First-principles data

optB86b-vdW gives tin at the germanium position (Sn_Ge) in monoclinic Ge1 H3 K1 (Pm) (sublattice concentration 1/6) a computed widest gap near the Fermi level of 2.560 eV and a computed gap between filled and empty levels of 2.560 eV.

r²SCAN+D3(BJ) gives Sn substituting for Bi (next to 3 Se and 3 Te) in BiSbSeTe2 (Cm) (1 in 6) (remark: doubtful: the moment doesn't fit the electron count, so bands are partly filled on this k-mesh) a computed widest gap near the Fermi level of 0.469 eV and a computed gap between filled and empty levels of 0.000 eV.